DFT results

vdW-DF2 gives CoNiRu6W8 in Cmmm (remark: doubtful: it includes the strain energy of another functional's geometry) an enthalpy of mixing ΔH_mix from the I4/mmm end members W4Ru3Co and W4Ru3Ni of 0.437 meV atom⁻¹.